Computed values

Y (0001)/MoSe2 monolayer contact by r²SCAN+rVV10 with HSE06 band edges (remark: this method failed a lab check: a barrier's change between two contacts, against spectra) -> Schottky barrier Φn 0.715 eV, Schottky barrier Φp 1.09 eV
ZrSi on BAs(001) by r²SCAN with HSE06 band edges (remark: this method failed a lab check: a barrier's change between two contacts on one III–V crystal; this method failed a lab check: a barrier's change between two nitrides or other such compounds on Si or Ge) -> Schottky barrier Φn 1.15 eV, Schottky barrier Φp 0.608 eV
Ti3C2Cl2/ZrS3 monolayer contact by r²SCAN+rVV10 with HSE06 band edges (remark: this method failed a lab check: a barrier's change between two contacts, against spectra) -> Schottky barrier Φn 0.186 eV, Schottky barrier Φp 1.84 eV
Fm-3m Au(100) on Fm-3m PrN(100) by r²SCAN+rVV10 with HSE06 band edges (remark: this method failed a lab check: a barrier's change between two metals on one substrate; 4f levels left out) -> Schottky barrier Φn -0.176 eV, Schottky barrier Φp 0.594 eV
P-6m2 MoP(10-11) on Cmcm SnSe(010) by r²SCAN+rVV10 with HSE06 band edges (remark: this method failed a lab check: a barrier's change between two metals on one substrate) -> Schottky barrier Φn -0.300 eV, Schottky barrier Φp 0.790 eV
monolayer GeSe on TiSe2 by r²SCAN+rVV10 with HSE06 band edges (remark: this method failed a lab check: a barrier's change between two contacts, against spectra) -> Schottky barrier Φn 1.76 eV, Schottky barrier Φp 0.112 eV
Au (111)/GeSe monolayer contact by r²SCAN+rVV10 with HSE06 band edges (remark: this method failed a lab check: a barrier's change between two contacts, against spectra) -> Schottky barrier Φn 1.17 eV, Schottky barrier Φp 0.700 eV
Cmcm FeAl6 (100) on top of Pa-3 RuTe2 (110) by r²SCAN+rVV10 with HSE06 band edges (remark: this method failed a lab check: a barrier's change between two metals on one substrate) -> Schottky barrier Φn -0.0608 eV, Schottky barrier Φp 0.762 eV
P63/mmc Sr (0001) on top of Fm-3m BaF2 (111) by r²SCAN+rVV10 with HSE06 band edges (remark: this method failed a lab check: a barrier's change between two metals on one substrate) -> Schottky barrier Φn 1.05 eV, Schottky barrier Φp 7.79 eV
P4/nmm ZrSiS (001) on top of Pnma GeS (001) by r²SCAN+rVV10 with HSE06 band edges (remark: this method failed a lab check: a barrier's change between two metals on one substrate) -> Schottky barrier Φn 0.741 eV, Schottky barrier Φp 0.947 eV
P-3m1 PtSe2 (0001) on top of Fddd Sc2Se3 (001) by r²SCAN+rVV10 with HSE06 band edges (remark: this method failed a lab check: a barrier's change between two metals on one substrate) -> Schottky barrier Φn 0.845 eV, Schottky barrier Φp 0.404 eV
Pm-3m YZn (110) on top of Pnnm PtO2 (010) by r²SCAN+rVV10 with HSE06 band edges (remark: this method failed a lab check: a barrier's change between two metals on one substrate) -> Schottky barrier Φn 1.04 eV, Schottky barrier Φp 1.07 eV
InGaAs2 (001)/NiSi2 interface by r²SCAN with HSE06 band edges (remark: this method failed a lab check: a barrier's change between two contacts on one III–V crystal; this method failed a lab check: a barrier's change between two nitrides or other such compounds on Si or Ge) -> Schottky barrier Φn -0.0210 eV, Schottky barrier Φp 0.540 eV
P63/mmc AuSn (10-10) on top of P42/ncm AuI (001) by r²SCAN+rVV10 with HSE06 band edges (remark: this method failed a lab check: a barrier's change between two metals on one substrate) -> Schottky barrier Φn 1.17 eV, Schottky barrier Φp 0.928 eV
Fm-3m Au (111) on top of P21/c ZnAs2 (100) by r²SCAN+rVV10 with HSE06 band edges (remark: this method failed a lab check: a barrier's change between two metals on one substrate) -> Schottky barrier Φn 0.687 eV, Schottky barrier Φp 0.193 eV
Fm-3m Ca (100) on top of P63/mmc WS2 (0001) by r²SCAN+rVV10 with HSE06 band edges (remark: this method failed a lab check: a barrier's change between two metals on one substrate) -> Schottky barrier Φn 0.489 eV, Schottky barrier Φp 1.01 eV
Fm-3m Au (111) on top of Cmc21 Rb2Se3 (110) by r²SCAN+rVV10 with HSE06 band edges (remark: this method failed a lab check: a barrier's change between two metals on one substrate) -> Schottky barrier Φn 0.643 eV, Schottky barrier Φp 0.901 eV
Sb (0001) bonded to orthorhombic perovskite-type LaScO3 (100) by r²SCAN+rVV10 with HSE06 band edges -> Schottky barrier Φn 3.30 eV
Fm-3m ThN (111) on top of R-3m Sr2NBr (0001), fit 3 by r²SCAN+rVV10 with HSE06 band edges (remark: this method failed a lab check: a barrier's change between two metals on one substrate) -> Schottky barrier Φn 0.903 eV, Schottky barrier Φp 1.98 eV
Pt(001) on ZnTiO3(0001) (ilmenite structure) by r²SCAN+rVV10 with HSE06 band edges -> Schottky barrier Φn 2.69 eV
I4/mmm HfH2 (101) on top of Pnma CaSnO3 (010) by r²SCAN+rVV10 with HSE06 band edges (remark: this method failed a lab check: a barrier's change between two metals on one substrate) -> Schottky barrier Φn 0.527 eV, Schottky barrier Φp 3.68 eV
Pnma PtSi (101) on top of I4/mmm Ba2ZrS4 (110) by r²SCAN+rVV10 with HSE06 band edges (remark: this method failed a lab check: a barrier's change between two metals on one substrate) -> Schottky barrier Φn -0.337 eV, Schottky barrier Φp 1.70 eV
P-3m1 PdTe2(0001) on P-3m1 CaMg2N2(10-11), fit 4 by r²SCAN+rVV10 with HSE06 band edges (remark: this method failed a lab check: a barrier's change between two metals on one substrate) -> Schottky barrier Φn 2.64 eV, Schottky barrier Φp 0.666 eV
Pm-3m ScPt3 (110) on top of P63/mmc LiO (11-20), fit 2 by r²SCAN+rVV10 with HSE06 band edges (remark: this method failed a lab check: a barrier's change between two metals on one substrate) -> Schottky barrier Φn 2.19 eV, Schottky barrier Φp 2.17 eV